Calculated properties

Within DFT-HSE06, the Cd(Ga)–Fe(Ga) complex in wurtzite GaN (charge 0, spin 2, about C1 symmetry, nucleus: Fe with 4 N at 1.85 to 1.96 Å, part of the defect and with the most spin) (remark: transition-metal guests' couplings missed their lab check; the orbital term is left out, and may be large) is found to have an isotropic ⁵⁷Fe hyperfine coupling a of -14.7 MHz and an axial ⁵⁷Fe hyperfine coupling b (A∥ = a + 2b) of 1.72 MHz.
Within DFT-r2SCAN, an O atom (bonded to 1 In and 2 Ga; 3.82 Å from the defect) at an O vacancy (charge 0; the missing O was bonded to 1 In and 2 Ga; nearest metals In at 1.7 Å, Ga at 1.8 Å, Ga at 2.6 Å, Ga at 3.1 Å and In at 3.8 Å) in amorphous In-Ga-Zn-O (In:Ga:Zn = 3:2:1) (remark: such values missed their lab check; a learned potential made the glass) is found to have a quadrupole coupling C_Q of ¹⁷O of 6.02 MHz and a field-gradient asymmetry η of 0.11.
the gas-phase silylation reaction Co(CH2CHCH2)(CO)3 + SiHCl3 → Co(SiCl3)(CO)3 + CH3CHCH2 was studied in CCSD(T)//ωB97X-D3(BJ) (remark: not checked against measurements; a large T1 diagnostic; an atom bridges the metal and another atom in the product), where its reaction enthalpy at 298 K equals 35.9 kJ/mol.
An In atom (with a share of the trapped electrons; neighbours O at 2.05, 2.18, 2.19, 2.24 and 2.26 Å; nearest metal Ga at 2.80 Å; 2.08 Å from the defect) at an O vacancy (charge 0; the missing O was bonded to 3 In and 1 Ga; nearest metals Ga at 1.6 Å, In at 2.1 Å, In at 2.6 Å, In at 2.6 Å and Ga at 3.6 Å) in a-In-Ga-O (cation ratio In:Ga = 1:1) was studied in r2SCAN ΔSCF (remark: not checked against measurements; a learned potential made the glass), where its core-level In 3d binding-energy shift (relative to its element's mean in the defect-free film) equals -0.39 eV.
The band of the rock of CH3 bonded to three Ru (the lower in wavenumber of 2 such; one mode per cell) at the reacting site after the step AlMe2(OiPr) → AlMe(OiPr)* + Me* on clean Ru(0001) surface (supercell cross-section 1.0 nm²) was studied in r2SCAN+rVV10 (remark: such values missed their lab check in r2SCAN+rVV10; the product may have lower forms), where its harmonic wavenumber equals 449 cm-1 and its harmonic wavenumber with D in place of H equals 333 cm-1.
N on O's site next to Si on Ga's site in InGaZnO4 (space group P2/m) (with its cations ordered, on the O site with 2 Ga + 2 Zn neighbours at a mean 2.03 Å, net spin 1 μB at charge +1 and 0 μB at charge 0) was studied in DFT-r2SCAN (remark: this method missed its lab check), where its transition level above valence band (+1/0) equals 0.68 eV and its transition level below conduction band (+1/0) equals 1.11 eV.
Pt randomly substituted for Ti in orthorhombic TiSi2 (space group Fddd) (concentration 9% on the titanium sublattice, 2.9 per 100 sites overall) was studied in DFT-PBEsol, where its root-mean-square displacement of the atoms from their lattice sites equals 0.06 Å and its largest principal strain against the perfect crystal at equal volume (in any cell, uncertain by up to 2 points) equals 0.6 %.
Within r2SCAN on r2SCAN+rVV10 geometries, a surface O atom (bonded to Zr, and to Al of the adsorbate; accepting an H bond from O; 0.3 Å above the adsorbate-free surface's top heavy atom) beside the adsorbed product of the step O-H* + AlMe2Cl → O-AlMeCl* + CH4 on hydroxylated m-ZrO2(-111) slab with 4.5 bridge-bonded OH per nm² of surface (at a coverage of 0.75/nm²) (remark: the product may have lower forms) is found to have a Bader charge of O (ground state) of -1.43 e and a Bader charge of O (with the core hole, counting its charge) of -0.84 e.
Within a mean-field microkinetic model on rev-vdW-DF2 (worse than guessing on published processes), the three-step Ni(CO)4/Al(N(CH3)2)3/H2 thermal ALD process for Ni2Al3 on Al-terminated Ni2Al3(10-11) (doses: 10 Pa for 2 s then 100 Pa for 10 s then 100 Pa for 10 s, with 5 s purges) (remark: this model missed its lab check; growth from the precursor alone may be false; the model has no sink for the precursor's carbon, so any that stays limits growth; no growth of Ni2Al3, with solid C favoured; that may be false, as this functional puts deposition too far uphill; a gap in growth may be false, as a full layer can jam in the model) is found to have a net Al growth per cycle (200 °C) of 0.00 atoms/nm² and a net Ni growth per cycle (200 °C) of 0.00 atoms/nm².
Within DFT-r2SCAN, sulfur interstitial migration in tetragonal Al3Nb (space group I4/mmm) (at the energy maximum along the 3D migration pathway, 4 Al and 2 Nb around S, host Al pushed off regular sites) is found to have a Bader charge of S of -2.02 e and a Bader volume of S of 19.6 Å³.
Within transition-state theory on PBEsol with r2SCAN+rVV10's prefactor, a Fe monomer at a close-packed step on Mo(110) (remark: the same calculation in r2SCAN+rVV10 missed its lab check on barriers) is found to have a rate per path of descending the step by a hop (25 °C) of 1.3e-05 s⁻¹, a rate per path of descending the step by a hop (100 °C) of 0.039 s⁻¹, a rate per path of descending the step by a hop (250 °C) of 380 s⁻¹ and a rate per path of descending the step by a hop (400 °C) of 62000 s⁻¹.
the gas-phase dissociation YPhCl2⁻ (rearranged) → YCl2 + Ph⁻ was studied in ωB97M-V//ωB97X-D3(BJ) (remark: not checked against measurements), where its dissociation energy at 0 K equals 3.56 eV.
Within HSE06-D3(BJ)//r2SCAN+rVV10, the reaction GeH3(g) + H* → GeH4(g) (abstraction by a radical) at a surface Ge atom next to Si on H:Si(001)-2×1 (slab area 2.36 nm² per cell) (remark: r2SCAN+rVV10 missed its lab check on barriers; a barrierless path may exist) is found to have an activation barrier (from the adsorbed state) of 0.03 eV, a transition-state energy (relative to the separated reactants) of -0.30 eV, a reverse barrier (from the adsorbed products) of 0.51 eV and an overall barrier (largest rise from any state to a later one, desorption included) of 0.25 eV.
Within rev-vdW-DF2, an ordered monolayer of the phosphonic acid C12H27O3P (R-PO(OH)2 → RPO3H* + ½ H2, R = dodecyl) on bare Cu(110) (3.19 molecules per nm², 2 per cell) (remark: this kind of calculation missed its lab check; such tilts were far too large) is found to have a mean tilt of the tails from the surface normal of 53.5 degrees.
Within DFT-PBEsol, planar-constrained hexagonal h-GaN with 16.7% of the cations replaced by Zn and 16.7% by Zr (in-plane cell vectors of the wurtzite phase's (0001) plane scaled by 0% biaxial strain, one special quasi-random Ga32Zn8Zr8N48 cell) (remark: not checked against measurements) is found to have an energy relative to the wurtzite film of 341.4 meV per formula unit.
Within PBEsol on HSE06 geometries, the Sc(Hf)–H(i) complex in ZrHfO4 (space group Pc) (polar orthorhombic phase, Hf and Zr in alternate (001) planes, charge -1, spin 1/2, about C1 symmetry, nucleus: Sc with 7 O at 2.10 to 2.32 Å and 1 H at 2.36 Å, part of the defect, 3.77 Å from the atom with the most spin) (remark: this charge is never the stable one) is found to have a net spin on the atom (in its Voronoi cell) of 0.006 electrons.